compound; space group; case; theory; remark; result
ferroelectric orthorhombic HfO₂; -; defect pair of an O vacancy defect and a F atom occupying an O lattice site, in the lowest form on its migration path; GGA-PBEsol; "the pair may not be bound; a rival form or path lies close; not checked against measurements"; "lowest principal value of the force dipole tensor at defect charge q = +3, Fermi level at the top of the valence band (positive when it dilates the crystal) -3.7 eV; elastic dipole tensor, middle principal component, q = +3, EF at VBM, positive if the defect expands the lattice 4.4 eV; P_max(q = +3, EF = E_VBM), largest eigenvalue of the elastic dipole tensor (positive = expansion) 6.9 eV"
4H-SiC; P6₃mc; defect pair of a C vacancy defect and an As atom occupying a Si lattice site, in its lowest form at each charge; r²SCAN; not checked against measurements; "P_min (q = 0), lowest principal value of the elastic dipole tensor Pij (P > 0 for expansion) -11.6 eV; median of the three elastic dipole tensor eigenvalues for the defect with charge 0 (positive when the crystal tends to expand) 4.8 eV; elastic dipole tensor, max. principal value (q = 0, > 0 for expansion) 13.6 eV"